Calculated properties

compound	space group	theory	remark	result
Ba4Li3SiP2(001) slab	Pm, No. 6	RPBE	on the second side of (001), nearest to Li and Si	DFT-RPBE N2 dissociation barrier relative to the adsorbed molecule 1.12 eV; dissociative adsorption barrier of gas-phase N2 (RPBE) 0.85 eV; RPBE dissociative adsorption energy of N2 (adjacent fragments) -0.29 eV; RPBE energy of the N2 dissociation transition state relative to the gas-phase molecule and clean surface 0.85 eV
GdS	Fm-3m	DFT (r2SCAN)	-	mean atomic volume 21.8 Å^3/atom
RhGa (B2) at Ga richness 0.68	-	PBE (five facets)	-	area fraction of the dominant facets 67.8 %; average electronic work function (EWF) 4.64 eV; spread in electron work function (EWF) 235 meV
CsFeC3N3	Fm-3m, No. 225	hybrid DFT (HSE06)	-	calculated smallest direct band-gap energy E_g,dir 5.10 eV